Computed values

[r²SCAN] Mg3ZnO4 (Cm), (010) surface, 6.6 Å film: ionization potential = 5.72 eV
[PET-MAD-S 1.6 (machine-learned potential)] rhombohedral TiHf3K4S8 (#166): incompressibility = 59 GPa